At the MEAM (force field) level, Ni3Co8Fe (P-31m) shows a bulk modulus of 211 GPa.
According to HISS, the (110) surface of Ca4Mg (I4/m) (6.8 Å film) has a density of states within about 0.2 eV of the Fermi level of 0.935 states/eV per atom.
According to r²SCAN+SOC, Ir substituting for W in hP12-WB2 (P63/mmc) (1 in 16) has a density of states within about 0.4 eV of the Fermi level of 0.263 states/eV per atom.
At the PBEsol level, As_{i}⁰ in scandium arsenide (P63/mmc) (periodic cell with 32 atoms) shows a density of states within about 0.4 eV of the Fermi level of 0.247 states/eV per atom.
At the LDA level, v_{Hf}⁰ in HfSeH2 (R3m) (periodic cell with 32 atoms) (remark: doubtful) shows a net spin moment of the cell of 0.444 μB and a largest spin moment on one atom of 0.133 μB.
At the HISS level, a (0 1 0)-oriented ZrKSe2F surface (P21/m) (5.7 Å thick film) shows an ionization potential of 5.52 eV.
According to r2SCAN, Hg substituting for Ga (next to 2 P and 2 Sb) in In3Ga2P3Sb2 (Cm) (1 in 6) has a lattice constant a of 14.16 Å, a lattice constant b of 4.160 Å, a lattice constant c of 10.44 Å, a mean distance from the doped site to its 4 nearest neighbours of 2.670 Å and a change in volume per atom of 0.837 %.
According to MACE-MPA-0 (machine-learned potential), a (0 1 0)-oriented TlKO surface (C2/m) (5.4 Å thick film) has a surface energy of 0.31 J/m².
At the r²SCAN+D3(BJ)-ATM level, S_{N} (site 1 of 4) in Ti5HfN4O6 (Cm) (1 out of 12) shows a substitution energy of 1.12 eV.
At the PBEsol level, v_{Mo}⁰ (site 1 of 5) in Mo7TaN8 (Cm) (periodic cell with 32 atoms) shows a density of states within about 0.4 eV of the Fermi level of 0.435 states/eV per atom.
At the r²SCAN+D3(BJ) level, Sn6ZrHfS16 (Cm) (remark: doubtful) shows a mean electron effective mass of 0.53 electron masses.
At the r2SCAN level, Pt_{Zn}⁰ (12-fold site) in Zn6Pt5 (Immm) (periodic cell with 33 atoms) shows a density of states within about 0.4 eV of the Fermi level of 0.270 states/eV per atom.